Crystal & Symmetry & Theory & Remark & Result \\
\hline
radium silver fluoride (Ra2AgF8) & Immm & HSE06 & - & computed smallest direct gap 2.81 eV; computed band gap including spin-orbit coupling 2.78 eV \\
V2NiRh5 & I4/mmm & r²SCAN & - & normalized volume derivative of the magnetic moment, (V/M)(dM/dV) 7.35; inverse volume compressibility 265 GPa \\
intermetallic Sc3RuPd2Ga3 & P-62m & r²SCAN & - & ⟨q_Bader⟩(Sc) 1.57 e; ⟨q_Bader⟩(Ru) -1.11 e; ⟨q_Bader⟩(Pd) -1.45 e; ⟨q_Bader⟩(Ga) -0.23 e \\
intermetallic Ba2Mg3GaSn4 & P-4m2 & r²SCAN & - & electron occupation of the 5s subshell per tin atom 1.6; occupied Sn 5s band centre relative to E_F -7.32 eV; electron occupation of the 5p subshell per tin atom 3.7; occupied Sn 5p band centre relative to E_F -2.21 eV \\
MgIrTlH6 & P312 & r2SCAN shifted to the HSE06 gap with spin–orbit coupling & - & computed energy difference ΔE (absorption onset minus band gap) 1.30 eV; direct absorption onset at α = 10 μm⁻¹ 3.90 eV; linear absorption coefficient (direct transitions, 589 nm) 0.00 per μm; photovoltaic efficiency limit of a 0.5 μm film from direct optical transitions 1.2 % \\
rubidium copper manganese selenide (RbCuMnSe2) & I-4m2 & r²SCAN & - & shortest Cu–Se distance 2.52 angstrom; shortest Mn–Se distance 2.52 angstrom; shortest Rb–Se distance 3.58 angstrom \\
potassium barium neptunium sulfide (KBaNpS4) & I4mm & HSE06 & - & computed band gap 1.51 eV \\
indium gallium aluminum sulfide (InGaAl2S6) & C2/c & r²SCAN & - & shortest Al–S distance 2.21 angstrom; shortest Ga–S distance 2.29 angstrom; shortest In–S distance 2.48 angstrom \\
sodium silver neodymium iodide (Na2AgNdI6) & R3 & HSE06 & 4f levels left out & computed band gap 3.93 eV \\
barium molybdenum oxide (Ba2MoO5) & P1 & HSE06 & - & computed smallest direct gap 3.73 eV; computed band gap including spin-orbit coupling 3.58 eV \\
silver indium chromium sulfide (AgInCr4S8) & F-43m & r2SCAN shifted to the HSE06 gap & - & linear absorption coefficient (direct transitions, 589 nm) 2.0 per μm; photovoltaic efficiency limit of a 0.5 μm film from direct optical transitions 21.7 % \\
zircon-type PaSiO4 & - & r²SCAN & - & electron occupation of the 6d subshell per protactinium atom 1.4; centroid of the occupied Pa 6d PDOS (E_VBM = 0) -7.01 eV; electron occupation of the 5f subshell per protactinium atom 1.7; centroid of the occupied Pa 5f PDOS (E_VBM = 0) -2.32 eV; electron occupation of the 3p subshell per silicon atom 0.8; centroid of the occupied Si 3p PDOS (E_VBM = 0) -7.77 eV \\
silver palladium fluoride (AgPdF4) & I4/mcm & r²SCAN & - & magnetic moment at the Ag site 0.12 μB; magnetic moment at the Pd site 0.51 μB; magnetic moment at the F site 0.05 μB \\
zinc indium oxide (Zn2In2O5) & P6_3/mmc & r²SCAN & - & slope of E_g versus pressure 20.3 meV/GPa; computed change in band gap per unit volumetric strain -3.10 eV; computed volume deformation potential of the minimum direct band gap -3.10 eV; inverse volume compressibility 153 GPa \\
Ni2VBO6 & Pnma & r2SCAN+U & - & V_zz at the Ni nucleus 1.68 ×10²¹ V/m²; asymmetry parameter of the electric field gradient at Ni 0.20; magnitude of e²qQ/h at the Ni site 6.60 MHz; highest ν_NQR(Ni) 3.32 MHz; V_zz at the V nucleus -6.54 ×10²¹ V/m²; asymmetry parameter of the electric field gradient at V 0.98 \\
Y(HSeO3)(SeO3)·2H2O & P2_12_12_1 & r2SCAN+rVV10 shifted to the HSE06 gap & - & direct absorption onset at α = 1 μm⁻¹ 6.25 eV; computed energy difference ΔE (absorption onset minus band gap) 0.11 eV; direct absorption onset at α = 10 μm⁻¹ 6.31 eV; linear absorption coefficient (direct transitions, 589 nm) 0.00 per μm; photovoltaic efficiency limit of a 0.5 μm film from direct optical transitions 0.0 % \\
potassium yttrium copper sulfide (KY2CuS4) & Cmcm & r²SCAN & - & ΔE(VB1–VB2) 0.10 eV \\
K2UWO6 & I4/mmm & r2SCAN+U & - & maximum local spin magnetic moment μ_spin within a sphere 0.88 μB \\
LaNbRh2Sb2 & Pmn21 & r²SCAN & - & effective mass of electrons 0.70 m0 \\
magnesium manganese oxide (Mg2MnO4) & P4_122 & r2SCAN+U & - & effective mass of electrons 5.10 m0 \\
K(H2)(SH) & Pmc2_1 & r2SCAN+rVV10 & - & electron occupation of the 3p subshell per potassium atom 6.0; centroid of the occupied K 3p PDOS (E_VBM = 0) -13.09 eV; electron occupation of the 1s subshell per hydrogen atom 0.9; centroid of the occupied H 1s PDOS (E_VBM = 0) -6.01 eV; electron occupation of the 3p subshell per sulfur atom 5.0; centroid of the occupied S 3p PDOS (E_VBM = 0) -1.32 eV \\
intermetallic Ca2Ir3CuSn4 & P-4m2 & r²SCAN & - & electron occupation of the 5p subshell per tin atom 2.9; occupied Sn 5p band centre relative to E_F -3.46 eV \\
hafnium tantalum telluride (Hf2TaTe6) & C2/m & r2SCAN+rVV10 & - & ⟨q_Bader⟩(Hf) 1.76 e; ⟨q_Bader⟩(Ta) 1.40 e; ⟨q_Bader⟩(Te) -0.82 e \\
mercury antimonide (HgSb2) & I4_1/amd & r2SCAN+rVV10 & - & g(E_F) 0.35 per eV per atom \\